Q: What does r²SCAN give for the Rh interstitial in m-HfO2 (total magnetic moment 0 μB for q = +1 and 1 μB for q = 0) (remark: one charge is never the lowest (negative U); the host also self-traps holes; such energies were too low in their lab check)?
A: The vertical emission energy if radiative (hole capture at charge 0) is 2.03 eV.

Q: What does DD-r2SCAN give for O-site P in alpha-quartz SiO2 (total magnetic moment 0 μB for q = +5 and 1 μB for q = +4) (remark: it has rearranged away from the named sites; an unsure charge correction; such values missed their lab check)?
A: The vertical emission energy if radiative (electron capture at charge +5) is 4.57 eV, the vertical photoionization energy (electron release from charge +4) is 9.76 eV, the vertical emission energy if radiative (hole capture at charge +4) is 0.82 eV and the vertical photoionization energy (hole release from charge +5) is 6.01 eV.

Task: estimate the HSE06 result for a defect pair of C-site O and a Si-site vacancy in 4H-SiC (P63mc) (hk configuration, C(h) and Si(k) sites, total magnetic moment 1 μ_B for q = -1 and 0 μ_B for q = -2) (remark: such energies were too low in their lab check).
Answer: vertical emission energy if radiative (electron capture at charge -1) 0.42 eV, vertical photoionization energy (electron release from charge -2) 1.17 eV, vertical emission energy if radiative (hole capture at charge -2) 1.97 eV and vertical photoionization energy (hole release from charge -1) 2.72 eV

Task: estimate the r²SCAN result for Ge on N's site in beta-Si3N4 (P63/m) (on the N site with 3 Si neighbours at a mean 1.74 Å, net spin 1 μB at charge 0 and 0 μB at charge -1, in a metastable form at charge 0) (remark: one charge is never the lowest (negative U); it has rearranged away from the named sites; such energies were too low in their lab check).
Answer: vertical emission energy if radiative (electron capture at charge 0) 1.81 eV, vertical photoionization energy (electron release from charge -1) 4.11 eV, vertical emission energy if radiative (hole capture at charge -1) 0.88 eV and vertical photoionization energy (hole release from charge 0) 3.18 eV

Task: estimate the HISS result for Pt on Si's site next to Sn on Si's site in diamond cubic Si (Fd-3m) (net spin 1 μB at charge +1 and 0 μB at charge 0) (remark: the spin is unsure; such values missed their lab check).
Answer: vertical emission energy if radiative (electron capture at charge +1) 0.78 eV, vertical photoionization energy (electron release from charge 0) 1.12 eV, vertical emission energy if radiative (hole capture at charge 0) 0.30 eV and vertical photoionization energy (hole release from charge +1) 0.64 eV

Q: What does HISS give for a defect pair of Ga-site Mn and a Ga-site vacancy in wurtzite GaN (total magnetic moment 5 μB for q = 0 and 4 μB for q = -1) (remark: the spin is unsure; such values missed their lab check)?
A: The vertical emission energy if radiative (electron capture at charge 0) is 1.47 eV, the vertical photoionization energy (electron release from charge -1) is 2.91 eV, the vertical emission energy if radiative (hole capture at charge -1) is 1.15 eV and the vertical photoionization energy (hole release from charge 0) is 2.59 eV.

Task: estimate the HISS result for Ga-site Ni in monoclinic Ga2O3 (gallium site having 6 oxygen neighbours, mean distance 2.00 Å, excess of spin-up over spin-down worth 0 μB at charge +1 and 1 μB at charge 0) (remark: such values missed their lab check).
Answer: vertical emission energy if radiative (electron capture at charge +1) 2.99 eV and vertical photoionization energy (electron release from charge 0) 5.28 eV